Calculated properties

crystal; theory; remark; valence band offset of the film with respect to the substrate [eV]; conduction band offset of the film with respect to the substrate [eV]
tetragonal PrOCl(001)/cubic InP(100) junction; r²SCAN+rVV10 with HSE06 band edges; 4f levels left out; -2.61; 1.90
tetragonal Ba2CaWO6(001)/cubic Ge(110) junction, coincidence cell 4; r²SCAN+rVV10 with HSE06 band edges; -; -3.41; 0.167
wolframite InNbO4(010)/orthorhombic MgTi2O5(110) junction; r²SCAN+rVV10 with HSE06 band edges; -; -0.502; -0.0835
spinel ZnRh2O4(100)/stannite Cu2CdGeTe4(001) junction; r²SCAN+rVV10 with HSE06 band edges; -; -0.881; 1.53
tetragonal Ba4Sb2O(001)/vacancy-ordered double perovskite Cs2ZrCl6(100) junction; r²SCAN+rVV10 with HSE06 band edges; -; 3.73; -0.236
cubic BeSe(110)/tetragonal SnO(001) junction; r²SCAN+rVV10 with HSE06 band edges; -; -2.14; 0.952
cubic KBr(100)/cubic PbTe(100) junction; r²SCAN+rVV10 with HSE06 band edges; -; -2.61; 2.52
c-BN(110)/cubic ZrO2(110) junction; r²SCAN+rVV10 with HSE06 band edges; -; 1.35; 2.15
rhombohedral NaYS2(0001)/triclinic In4Sn3O12(001) junction; r²SCAN+rVV10 with HSE06 band edges; -; 1.83; 2.23
orthorhombic BaTiO3(010)/monoclinic TiS3(001) junction; r²SCAN+rVV10 with HSE06 band edges; -; -1.10; 1.33
Pmc21 ScAlN2(110) [wurtzite (10-10)] on P4/nmm LaSF(101), fit 3; r²SCAN+rVV10 with HSE06 band edges; -; 0.659; 2.52
I41/a SrZnF4(001) on I-42m Cu2WS4(001); r²SCAN+rVV10 with HSE06 band edges; -; -3.28; 2.07
olivine-type BeAl2O4(100)/rock-salt LiI(100) junction; r²SCAN+rVV10 with HSE06 band edges; -; -1.89; 1.56
R-3m Bi2Te3(0001) on I41/a SrWO4(001); r²SCAN+rVV10 with HSE06 band edges; -; 2.61; -3.08
tetragonal ZnGa2S4(100)/tetragonal Cu2ZnGeS4(001) junction; r²SCAN+rVV10 with HSE06 band edges; -; -2.95; -1.04
TiO2(110) (P42/mnm)/rhombohedral YOF(0001) junction; r²SCAN+rVV10 with HSE06 band edges; -; -0.0794; -3.36
hexagonal CuAlO2(10-10)/cubic InP(100) junction; r²SCAN+rVV10 with HSE06 band edges; -; -0.770; 1.35
monoclinic ScNbO4(110)/cubic InP(110) junction; r²SCAN+rVV10 with HSE06 band edges; -; -3.02; 0.737
tetragonal BiOI(001)/cubic CsAu(100) junction; r²SCAN+rVV10 with HSE06 band edges; -; -2.22; -1.28
R3m BaTiO3(11-20) on P4mm PbTiO3(100); r²SCAN+rVV10 with HSE06 band edges; -; -0.816; -0.00741
trigonal CaMg2As2(10-11)/cubic BaSnO3(100) junction; r²SCAN+rVV10 with HSE06 band edges; -; 2.70; 1.96
zircon-type HfSiO4(110)/tetragonal LaOF(001) junction; r²SCAN+rVV10 with HSE06 band edges; -; -0.684; 0.212
Fd-3m Si(111) on Fm-3m CaTe(100); r²SCAN+rVV10 with HSE06 band edges; -; 1.13; 0.222
orthorhombic Sn2S3(001)/orthorhombic GaO2H(100) junction; r²SCAN+rVV10 with HSE06 band edges; -; 2.91; -1.39